First-principles data

crystal, case, functional, remark, ¹⁷O C_Q [MHz], asymmetry parameter of the nuclear quadrupole interaction
amorphous-phase InGaZnO4, "O atom (bonded to 2 In, 1 Ga and 1 Zn; 2.77 Å from the defect) at an O vacancy holding one H (charge +1; as H on metal; the missing O was bonded to 1 In, 1 Ga and 1 Zn; nearest metals In at 1.9 Å, Ga at 2.3 Å, Zn at 2.4 Å, In at 2.8 Å and In at 3.4 Å)", r²SCAN, such values missed their lab check; a learned potential made the glass, -2.87, 0.73